Q: What does DFT-PBE give for Ge2Sb2SeS4 (Cm, no. 8) (remark: doubtful: it includes the strain energy of another functional's geometry)?
A: The mixing energy relative to Ge2Sb2Se5 and Ge2Sb2S5 in the Cm structure is 7.871 meV/atom.

Q: What does hybrid DFT (HSE06) give for Ge2Sb2Se3S2 (Cm, no. 8) (remark: doubtful: it includes the strain energy of another functional's geometry)?
A: The mixing energy relative to Ge2Sb2Se5 and Ge2Sb2S5 in the Cm structure is 6.152 meV/atom.